Simulation summary

Compound  Space group  Case  Theory  Remark  Er self-force constant along the softest principal axis [eV/Å²]  on-site force constant of Er along the intermediate principal axis [eV/Å²]  Er self-force constant along the stiffest principal axis [eV/Å²]
GaInO₄Zn  R3m, no. 160  Er on the In site, ordered host, defect in charge state 0  DFT (r2SCAN)  -  8.7  17.9  17.9
β-Si3N4  P63/m  Er on Si's site, charge -1  hybrid DFT (HSE06)  its small supercell probably lowers the symmetry  22.4  27.6  33.9
3C-CSi  F4̄3m, no. 216  Er on the C site, q = +3, off-site relaxation to a geometry resembling Er_i + neighboring vacancy  DFT (r2SCAN)  -  7.5  18.1  31.4